First-principles data

ZnMe2 adsorbed on bare W(110), not dissociated, surface concentration 0.88E14 cm-2 | rev-vdW-DF2 (remark: at best metastable, as a reacted form is lower in r2SCAN+rVV10) | shortest Zn-W bond length between adsorbate and surface 2.60 Å